Computed values

Formula & Symmetry & Theory & Result \\
\hline
SnVCl$_{6}$ & P-31c, #163 & r2SCAN+U+rVV10 & Sn 5s electron count per atom (filled states) 1.1; occupied Sn 5s band center relative to the valence band maximum -9.34 eV; Sn 5p electron count per atom (filled states) 1.7; V 3d electron count per atom (filled states) 3.6; occupied V 3d band center relative to the valence band maximum -0.99 eV; Cl 3p electron count per atom (filled states) 5.4 \\
Bi2AlAu3 & Pm & DFT (r2SCAN) & Au 5d electron count per atom (filled states) 9.6; band center ε_5d − E$_{F}$ of occupied Au states -4.98 eV; Al 3p electron count per atom (filled states) 2.2; band center ε_3p − E$_{F}$ of occupied Al states -4.10 eV; Bi 6s electron count per atom (filled states) 1.9; band center ε_6s − E$_{F}$ of occupied Bi states -10.91 eV \\
Rb$_{6}$CrP$_{4}$ & P6$_{3}$mc, #186 & r2SCAN+rVV10 & Rb 4p electron count per atom (filled states) 6.0; occupied Rb 4p band center relative to the valence band maximum -12.20 eV; Cr 3d electron count per atom (filled states) 5.1; occupied Cr 3d band center relative to the valence band maximum -2.23 eV; P 3p electron count per atom (filled states) 4.3; occupied P 3p band center relative to the valence band maximum -1.55 eV \\
Rh3Ir2Pd & P4/mmm & DFT (r2SCAN) & Rh 4d electron count per atom (filled states) 8.1; band center ε_4d − E$_{F}$ of occupied Rh states -3.15 eV; Ir 5d electron count per atom (filled states) 7.8; band center ε_5d − E$_{F}$ of occupied Ir states -3.87 eV; Pd 4d electron count per atom (filled states) 9.2; band center ε_4d − E$_{F}$ of occupied Pd states -3.10 eV \\
DyAuPb & F-43m & DFT (r2SCAN) & Dy 5d electron count per atom (filled states) 2.1; band center ε_5d − E$_{F}$ of occupied Dy states -2.86 eV; Au 5d electron count per atom (filled states) 9.5; band center ε_5d − E$_{F}$ of occupied Au states -5.54 eV; Pb 6s electron count per atom (filled states) 1.6; band center ε_6s − E$_{F}$ of occupied Pb states -9.16 eV \\
La7Al & Fm-3m & DFT (r2SCAN) & La 5d electron count per atom (filled states) 2.3; band center ε_5d − E$_{F}$ of occupied La states -1.01 eV; La 4f electron count per atom (filled states) 0.1; band center ε_4f − E$_{F}$ of occupied La states -0.63 eV; Al 3p electron count per atom (filled states) 2.0; band center ε_3p − E$_{F}$ of occupied Al states -1.41 eV \\
Cu2Mn3Sn(PO4)6 & P1 & r2SCAN+U & Cu 3d electron count per atom (filled states) 9.2; occupied Cu 3d band center relative to the valence band maximum -4.42 eV; Mn 3d electron count per atom (filled states) 4.8; occupied Mn 3d band center relative to the valence band maximum -4.34 eV; Sn 5s electron count per atom (filled states) 0.6; occupied Sn 5s band center relative to the valence band maximum -9.47 eV \\
Sr$_{3}$Cr(BO$_{3}$)$_{3}$ & R-3, #148 & r2SCAN+U & Cr 3d electron count per atom (filled states) 4.1; occupied Cr 3d band center relative to the valence band maximum -2.01 eV; B 2p electron count per atom (filled states) 1.0; occupied B 2p band center relative to the valence band maximum -4.82 eV; O 2p electron count per atom (filled states) 5.1; occupied O 2p band center relative to the valence band maximum -3.07 eV \\
Zr3Ga4 & Cmcm & DFT (r2SCAN) & Zr 4d electron count per atom (filled states) 3.0; band center ε_4d − E$_{F}$ of occupied Zr states -1.58 eV; Ga 4s electron count per atom (filled states) 1.0; band center ε_4s − E$_{F}$ of occupied Ga states -6.92 eV; Ga 4p electron count per atom (filled states) 2.3; band center ε_4p − E$_{F}$ of occupied Ga states -2.93 eV \\
C$_{12}$H$_{38}$CuO$_{14}$S$_{8}$ & P-1, #2 & r2SCAN+rVV10 & O 2p electron count per atom (filled states) 4.9; occupied O 2p band center relative to the valence band maximum -4.09 eV; S 3p electron count per atom (filled states) 2.3; occupied S 3p band center relative to the valence band maximum -5.52 eV \\
FePt$_{6}$Al & P4/mmm, #123 & DFT (r2SCAN) & Fe 3d electron count per atom (filled states) 6.3; band center ε_3d − E$_{F}$ of occupied Fe states -4.20 eV; Pt 5d electron count per atom (filled states) 9.0; band center ε_5d − E$_{F}$ of occupied Pt states -3.66 eV; Al 3p electron count per atom (filled states) 2.1; band center ε_3p − E$_{F}$ of occupied Al states -5.09 eV \\
KBrCl2 & P21/c & r2SCAN+rVV10 & K 3p electron count per atom (filled states) 6.0; occupied K 3p band center relative to the valence band maximum -11.56 eV; Br 4p electron count per atom (filled states) 4.9; occupied Br 4p band center relative to the valence band maximum -1.85 eV; Cl 3p electron count per atom (filled states) 5.4; occupied Cl 3p band center relative to the valence band maximum -1.58 eV \\
Sr3Rh2Pd2Sb4 & P-3m1 & r2SCAN+rVV10 & Sb 5p electron count per atom (filled states) 3.9; band center ε_5p − E$_{F}$ of occupied Sb states -2.73 eV \\
Cu3Sb(PO4)4 & Pm & DFT (r2SCAN) & P 3p electron count per atom (filled states) 1.1; occupied P 3p band center relative to the valence band maximum -6.21 eV; O 2p electron count per atom (filled states) 5.0; occupied O 2p band center relative to the valence band maximum -4.16 eV \\
DyIrIn & P-62m, #189 & DFT (r2SCAN) & Dy 5d electron count per atom (filled states) 2.1; band center ε_5d − E$_{F}$ of occupied Dy states -2.67 eV; Ir 5d electron count per atom (filled states) 8.2; band center ε_5d − E$_{F}$ of occupied Ir states -2.37 eV; In 5s electron count per atom (filled states) 1.1; band center ε_5s − E$_{F}$ of occupied In states -6.15 eV \\
CuGeO3 & C2/m & r2SCAN+U+rVV10 & Cu 3d electron count per atom (filled states) 9.2; occupied Cu 3d band center relative to the valence band maximum -3.16 eV; Ge 4s electron count per atom (filled states) 0.5; occupied Ge 4s band center relative to the valence band maximum -7.77 eV; Ge 4p electron count per atom (filled states) 1.0; occupied Ge 4p band center relative to the valence band maximum -4.74 eV \\
RbAgPaTe$_{3}$ & Cmcm, #63 & r2SCAN+rVV10 & Rb 4p electron count per atom (filled states) 6.0; occupied Rb 4p band center relative to the valence band maximum -11.74 eV; Ag 4d electron count per atom (filled states) 9.8; occupied Ag 4d band center relative to the valence band maximum -4.67 eV; Pa 6d electron count per atom (filled states) 2.6; Pa 5f electron count per atom (filled states) 1.9 \\
double perovskite Ca$_{2}$CrSbO$_{6}$ & - & r2SCAN+U & O 2p electron count per atom (filled states) 5.2; occupied O 2p band center relative to the valence band maximum -3.05 eV \\
GeAsP & C2, #5 & r2SCAN+rVV10 & Ge 4s electron count per atom (filled states) 1.3; occupied Ge 4s band center relative to the valence band maximum -8.96 eV; Ge 4p electron count per atom (filled states) 2.5; As 4s electron count per atom (filled states) 1.7; occupied As 4s band center relative to the valence band maximum -10.13 eV; As 4p electron count per atom (filled states) 3.3 \\
Gd$_{2}$YNiPt$_{2}$Sn$_{3}$ & Amm2, #38 & DFT (r2SCAN) & Ni 3d electron count per atom (filled states) 8.9; band center ε_3d − E$_{F}$ of occupied Ni states -2.10 eV; Pt 5d electron count per atom (filled states) 9.0; band center ε_5d − E$_{F}$ of occupied Pt states -3.59 eV; Sn 5s electron count per atom (filled states) 1.4; band center ε_5s − E$_{F}$ of occupied Sn states -7.89 eV \\
SrSc2(SeO3)4 & P-1 & DFT (r2SCAN) & Sc 3d electron count per atom (filled states) 1.2; occupied Sc 3d band center relative to the valence band maximum -3.17 eV; Se 4p electron count per atom (filled states) 2.1; occupied Se 4p band center relative to the valence band maximum -4.77 eV; O 2p electron count per atom (filled states) 4.9; occupied O 2p band center relative to the valence band maximum -2.57 eV \\
Co$_{5}$GaAl$_{4}$ & P4/mmm, #123 & DFT (r2SCAN) & Co 3d electron count per atom (filled states) 8.1; band center ε_3d − E$_{F}$ of occupied Co states -2.09 eV; Ga 4s electron count per atom (filled states) 1.0; band center ε_4s − E$_{F}$ of occupied Ga states -7.98 eV; Ga 4p electron count per atom (filled states) 2.4; band center ε_4p − E$_{F}$ of occupied Ga states -4.76 eV \\
CaV$_{4}$O$_{8}$ & C2/m, #12 & r2SCAN+U & V 3d electron count per atom (filled states) 3.0; band center ε_3d − E$_{F}$ of occupied V states -3.62 eV; O 2p electron count per atom (filled states) 5.0; band center ε_2p − E$_{F}$ of occupied O states -4.69 eV \\
Ba$_{2}$Sn$_{8}$Bi & P-1, #2 & DFT (r2SCAN) & Bi 6s electron count per atom (filled states) 1.8; band center ε_6s − E$_{F}$ of occupied Bi states -10.90 eV; Bi 6p electron count per atom (filled states) 3.3; band center ε_6p − E$_{F}$ of occupied Bi states -2.67 eV \\
LuNiB$_{4}$ & Pbam, #55 & DFT (r2SCAN) & B 2p electron count per atom (filled states) 2.5; band center ε_2p − E$_{F}$ of occupied B states -4.94 eV \\
Ca$_{2}$BN & C2/m, #12 & r2SCAN+rVV10 & B 2p electron count per atom (filled states) 2.4; band center ε_2p − E$_{F}$ of occupied B states -4.12 eV; N 2p electron count per atom (filled states) 4.5; band center ε_2p − E$_{F}$ of occupied N states -4.59 eV \\
Y$_{2}$GaSn$_{2}$ & C2/m, #12 & DFT (r2SCAN) & Sn 5s electron count per atom (filled states) 1.3; band center ε_5s − E$_{F}$ of occupied Sn states -7.84 eV; Sn 5p electron count per atom (filled states) 2.9; band center ε_5p − E$_{F}$ of occupied Sn states -2.81 eV \\
C$_{14}$H$_{18}$Cl$_{2}$N$_{2}$Pd & P-1, #2 & r2SCAN+rVV10 & N 2p electron count per atom (filled states) 3.5; occupied N 2p band center relative to the valence band maximum -5.35 eV; H 1s electron count per atom (filled states) 0.7; occupied H 1s band center relative to the valence band maximum -5.55 eV; Pd 4d electron count per atom (filled states) 8.7; occupied Pd 4d band center relative to the valence band maximum -1.50 eV \\
LaRuGeF & P4/nmm, #129 & DFT (r2SCAN) & Ge 4s electron count per atom (filled states) 1.3; band center ε_4s − E$_{F}$ of occupied Ge states -8.95 eV; Ge 4p electron count per atom (filled states) 2.8; band center ε_4p − E$_{F}$ of occupied Ge states -2.92 eV; F 2p electron count per atom (filled states) 5.5; band center ε_2p − E$_{F}$ of occupied F states -7.39 eV \\
Cr$_{2}$Ru$_{3}$Rh$_{4}$ & P-1, #2 & DFT (r2SCAN) & Cr 3d electron count per atom (filled states) 4.9; band center ε_3d − E$_{F}$ of occupied Cr states -2.23 eV; Ru 4d electron count per atom (filled states) 7.2; band center ε_4d − E$_{F}$ of occupied Ru states -3.06 eV; Rh 4d electron count per atom (filled states) 8.2; band center ε_4d − E$_{F}$ of occupied Rh states -3.33 eV \\
Y4Mg3Ir2 & P2/m & DFT (r2SCAN) & Y 4d electron count per atom (filled states) 2.3; band center ε_4d − E$_{F}$ of occupied Y states -1.89 eV; Ir 5d electron count per atom (filled states) 8.2; band center ε_5d − E$_{F}$ of occupied Ir states -2.64 eV \\
Zr$_{6}$Pt$_{7}$Ga$_{16}$ & Fm-3m, #225 & DFT (r2SCAN) & Zr 4d electron count per atom (filled states) 3.1; band center ε_4d − E$_{F}$ of occupied Zr states -2.42 eV; Pt 5d electron count per atom (filled states) 8.9; band center ε_5d − E$_{F}$ of occupied Pt states -4.61 eV; Ga 4s electron count per atom (filled states) 1.1; band center ε_4s − E$_{F}$ of occupied Ga states -7.56 eV \\